First-principles data

compound  symmetry  case  theory  remark  result
spinel VMg₂O₄  -  Pd_V, 1 in 4  HSE06  doubtful: it includes the strain energy of another functional's geometry  substitution energy 8.38 eV
GeSi4C5  C2  Ga substituting for Ge, 1 in 4  r2SCAN  -  lattice constant a 9.950 Å; lattice constant b 4.444 Å; lattice constant c 7.043 Å; mean distance from the doped site to its 2 nearest neighbours 2.033 Å; change in volume per atom -0.048 %
wolframite-type magnesium tungstate  -  P_O (next to 1 W), 1 in 16  HSE06  doubtful  largest spin moment on one atom 0.407 μB
Ba3NiO4  R-3c  Ti substituting for Ni, 1 in 4  HSE06  -  calculated gap between filled and empty levels 1.411 eV; net spin moment of the cell 6 μB; largest spin moment on one atom 1.532 μB
Mn7CrCo  Fmm2  -  r2SCAN  -  volume 10.5 Å³ per atom
hexagonal W₃Ta₂C₅  P6̄m2, #187  Nb_Ta, 25% Nb  WC  -  density of states within about 0.4 eV of the Fermi level 0.423 states/eV per atom
hexagonal Ni₃Mo(101̄0) surface  P6₃/mmc, #194  8.7 Å film  PBEsol  -  work function 4.70 eV
monoclinic ordered Ga₀.₆Al₀.₄P(100) surface  C2, #5  8.6 Å film  r2SCAN  -  surface energy 1.46 J/m²